According to r2SCAN, a neutral Ge vacancy (5-fold site) in La2Zn4SnGe3 (P-4m2) (30-atom cell, from the pure elements) has a ΔEf of 0.09 eV.

At the r2SCAN level, Hf(Sn)× in HfZrSn₂S₈ (#12) (24-atom cell, from the pure elements) shows a ΔEf of -4.11 eV.

At the PET-MAD-S 1.6 (machine-learned potential) level, V(Ag)× in Sr₃Ag₂Ga₇ (#12) (36-atom cell, from the pure elements) shows a ΔEf of 0.47 eV.

According to r2SCAN+SOC, a neutral Sb-on-Al antisite (site 2 of 6) in Al6P3As2Sb (Cm) (72-atom cell, from the pure elements) (remark: doubtful: it includes the strain energy of another functional's geometry) has a ΔEf of 2.96 eV.